Simulation summary

Calculations on a neutral V_{Cr} center in CrFe2GaC [#123] (supercell size: 30 atoms, reference: pure elements) with GGA-PBEsol yield a formation energy of 1.24 eV. Calculations on a neutral Zn vacancy in TaCu3Zn2 [P4/mmm] (24-atom cell, from the pure elements) with vdW-DF-C09 (remark: doubtful: it includes the strain energy of another functional's geometry) yield a formation energy of 2.07 eV. With BEEF-vdW, we obtain for a neutral V_{Te} center (site 2 of 3) in Cd2Hg2STe3 [#25] (supercell size: 32 atoms, reference: pure elements) (remark: doubtful: it includes the strain energy of another functional's geometry) a formation energy of 0.77 eV. With r2SCAN+D4, we obtain for a neutral Hg vacancy in Cd2HgZnSe4 [Amm2] (32-atom cell, from the pure elements) a formation energy of 2.38 eV. Calculations on a neutral Ti_{Si} center (site 3 of 3) in ordered TiSi0.75Ge0.25 [#10] (supercell size: 32 atoms, reference: pure elements) with HSE (remark: doubtful: it includes the strain energy of another functional's geometry) yield a formation energy of 0.60 eV. With GGA-PBEsol, we obtain for a neutral Cu_{i} center in rock-salt AgBr (32-site supercell, μ_Br at the Br-rich limit) (remark: doubtful) a formation energy of 1.57 eV. With GGA-PBEsol, we obtain for a neutral V_{O} center in Zr6C3O2 [#12] (supercell size: 33 atoms, reference: pure elements) a formation energy of 5.58 eV. With SevenNet-0 (machine-learned potential), we obtain for a neutral Ru-on-P antisite in CaRuFeP2 [I-4m2] (25-atom cell, from the pure elements) a formation energy of 2.91 eV.